DFT results

Crystal & Symmetry & Case & Theory & Remark & Result \\
\hline
zinc-blende BP & F-43m & Sb on P's site, neutral & DFT-PBEsol & - & on-site IFC of Sb (isotropic) 22.4 eV/Å² \\
Si$_{0.5}$Ge$_{0.5}$(100)(2×1) at 1 ML Cl coverage (one Cl on each dimer atom) & - & SiH4 adsorbed, 1.22 nm² supercell, gas pressure 10 Pa & transition-state theory on r2SCAN+rVV10 & not checked against measurements; one random arrangement of the alloy & log₁₀ of the equilibrium fractional surface coverage of the undissociated molecule at 250 °C, reactions excluded -8.2 \\
a-InGaZnO (In:Ga:Zn = 3:1:1) & - & Zn atom (bonded to 5 O at 1.98 to 2.11 Å), defect-free quenched configuration #2 & LAK on r2SCAN geometries & such values missed their lab check; a learned potential made the glass & C_Q (e²qQ/h) of ⁶⁷Zn 17.0 MHz \\
Pt(MeCp)Me3 adsorbed on hydroxylated hexagonal La2O3(0001), with 10.0 OH per nm² & - & coverage 0.83 per nm², intact & RPBE-D3//r2SCAN+rVV10 & not checked against measurements; one of several forms of this termination; the surface is metastable, as it has a lower form & adsorption energy (negative if bound) -0.93 eV \\
the aqueous conversion of [Mg(C3H2O4)(H2O)4] (octahedral, singlet, ligand bound by 2 carboxyl O) to [Mg(C3H2O4)(H2O)5] (octahedral, singlet, ligand bound by 1 carboxyl O) & - & balanced by liquid water; ligand, in any protonation state: malonate & LC-ωPBE-D3(BJ)/SMD//B3LYP-D4 with no outer waters & not checked against measurements & ΔG⦵ at 25 °C 25.7 kJ/mol \\
aqueous-phase scission of the gallium–phosphorus bond in Ga(OH)$_2$(H$_2$O)-PH$_2$ (a molecular model for GaP) by HF & - & 2 additional explicit waters, etchant concentration 1 mol/L, via initial coordination of the entering group to the metal & ωB97M-V/SMD//B3LYP-D4 & this method missed its lab check; the metal has fewer neighbors than in many solids, so may react far more easily than its film; the metal may hold too few waters; ωB97M-V's barriers on metals are below measured ones & activation free energy at 25 °C (largest rise from the reactants or any earlier minimum) 70.4 kJ/mol; log10 of the Eyring rate constant per bond (s⁻¹) at 25 °C and 1 M etchant 0.5 \\
amorphous In-Ga-Zn oxide (In:Ga:Zn = 5:1:6) & - & O atom (neighbours Zn at 1.95 Å (which has 4 O), In at 2.14 Å (5 O), In at 2.14 Å (4 O); 2.79 Å from the defect) at an O vacancy holding one H (charge 0; as H on metal; the missing O was bonded to 3 In and 1 Zn; nearest metals Zn at 1.9 Å, In at 2.5 Å, Zn at 2.6 Å, In at 2.6 Å and In at 2.8 Å) & DFT-r2SCAN & a learned potential made the glass; the structure isn't a minimum in HSE06; it may ionize in a larger cell; this form is never the stable one in HSE06 & integrated s spin density within the atom's PAW sphere 0.005 electrons; on-site p spin magnetisation within the PAW radius 0.063 electrons \\
ditantalum nitride (Ta$_2$N) & No. 164 & - & r2SCAN + Boltzmann transport & this method missed its lab check & phonon-limited electron mean free path at 295 K along the a axis, calculated as ρλ divided by the phonon-limited resistivity 5.12 nm; electron mean free path in the c direction at 295 K, as the ρλ product over the electron-phonon resistivity 5.81 nm; electron mean free path along [100], weighted by contribution to the current, at 295 K 5.44 nm; c-axis electron mean free path at 295 K (current-weighted average) 6.04 nm \\
the aqueous cleavage of the Si-O bond of Si(OH)3-OSi(OH)3 (a cluster model of SiO2) by H3PO4 with H3O⁺ & - & 3 further explicit waters, etchant at 1 mol/L, its parts already together, associative path & LC-ωPBE-D3(BJ)/SMD//B3LYP-D4 & this method missed its lab check & reactant-complex free energy at 25 °C, referenced to the free reactants 17.7 kJ/mol; Gibbs free energy of the first transition state (Si-O bond formation and H transfer) relative to the separated reactants at 25 °C 59.4 kJ/mol; ΔG of the adduct intermediate with respect to the separate reactants at 25 °C 27.7 kJ/mol; free energy of the second transition state (Si–O bond breaking and 2 hydrogen transfers) with respect to the isolated reactants at 25 °C 57.7 kJ/mol; relative free energy of the product complex (PC) at 25 °C, with the sum of the isolated reactants set to zero 26.8 kJ/mol \\
amorphous In-Ga-Zn oxide (In:Ga:Zn = 1:1:2) & - & O atom (bonded to 2 Ga and 2 Zn; 3.09 Å from the defect) at an O vacancy holding one H (charge -1; as H on metal; the missing O was bonded to 1 In and 2 Zn; nearest metals Zn at 1.6 Å, Zn at 1.9 Å, In at 2.0 Å, Zn at 3.0 Å and Zn at 3.1 Å) & HSE06 on r2SCAN geometries & such values missed their lab check; a learned potential made the glass; it may ionize in a larger cell; metals trap two of the electrons, and in HSE06 such forms are almost never as stable as charge +1 & ¹⁷O NMR quadrupolar coupling parameter C_Q 2.91 MHz \\
wurtzite beryllia & - & vacancy-mediated Cu diffusion on the Be sublattice, path: the lowest for long-range travel within one plane, charge -2 & DFT-PBEsol & a rival form or path lies close; the supercell may bias an open shell's anisotropy; not checked against measurements & biaxial strain sensitivity of the activation energy for migration, (001) plane, tension positive -54 meV/%; smallest signed change in migration barrier per unit tensile strain over all orientations, uniaxial stress along [100] -76 meV/%; maximum strain derivative of the migration barrier over orientations, uniaxial stress along [100] (tensile strain positive) 49 meV/% \\
a-InGaZnO (In:Ga:Zn = 3:1:2) & - & O atom (bonded to 3 In and 1 Zn; 2.89 Å from the defect) at an O vacancy holding one H (charge +1; as H on metal; the missing O was bonded to 3 In and 1 Zn; nearest metals Zn at 1.8 Å, In at 2.1 Å, In at 2.5 Å, In at 2.6 Å and Zn at 3.6 Å) & LAK on r2SCAN geometries & such values missed their lab check; a learned potential made the glass; the sign means little, as η is near 1 & ¹⁷O NMR quadrupolar coupling parameter C_Q 2.48 MHz \\
the reaction iPr-dad* → 2 CH3CH(CH3)NCH* on Ni(111) & - & iPr-dad: 1,4-diisopropyl-1,4-diazabutadiene & harmonic transition-state theory on r2SCAN+rVV10//rev-vdW-DF2 & the same calculation in rev-vdW-DF2 missed its lab check on barriers & log₁₀ of the forward rate constant k$_f$ (s⁻¹) at 200 °C 7.3; log₁₀ of the forward rate constant k$_f$ (s⁻¹) at 300 °C 8.3; log₁₀ of the forward rate constant k$_f$ (s⁻¹) at 400 °C 9.1; common logarithm of the rate constant of the back reaction in s⁻¹ per site, at 300 °C and unit coverages 7.7; common logarithm of the reaction probability per molecule striking the surface from the gas at 300 °C 0.0 \\
wurtzite AlN & P63mc & Sr on Al's site, charge -1, atom: Al with 4 N at 1.82 to 1.92 Å, 3.2 Å from the defect & HSE06 ΔSCF on r2SCAN geometries & such values missed their lab check, which had only other elements & ΔE$_B$(Al 2p) relative to the perfect crystal -0.68 eV \\
aqueous oxidation of the Si-H bond of Si(SiH3)(PH2)(OH)-H (a cluster model of silicon with phosphorus) by HO2⁻ & - & extra explicit H2O: 3, etchant: 1 mol/L, reaction type: multistep oxidation & ωB97M-V/C-PCM//B3LYP-D4 & this method missed its lab check & reactant-complex free energy at 25 °C, referenced to the free reactants -15.6 kJ/mol; Gibbs free energy of the first transition state (Si-O bond formation) relative to the separated reactants at 25 °C 10.1 kJ/mol; ΔG of the adduct intermediate with respect to the separate reactants at 25 °C -16.3 kJ/mol; relative free energy of the product complex (PC) at 25 °C, with the sum of the isolated reactants set to zero -458.4 kJ/mol \\
underdense amorphous InGaZnO$_4$ of density 4.75 g/cm³ & - & O atom (bonded to 1 Ga and 2 Zn; to 1 In, 1 Ga and 1 Zn without the defect; 3.16 Å from the defect) at an O vacancy holding one H (charge -1; as H on metal; the missing O was bonded to 2 In and 1 Ga; nearest metals Ga at 1.9 Å, In at 2.0 Å, In at 3.1 Å, Zn at 3.1 Å and In at 3.8 Å) & LAK on r2SCAN geometries & such values missed their lab check; a learned potential made the glass; it may ionize in a larger cell; metals trap two of the electrons, and in HSE06 such forms are almost never as stable as charge +1 & ¹⁷O NMR quadrupolar coupling parameter C_Q 3.73 MHz \\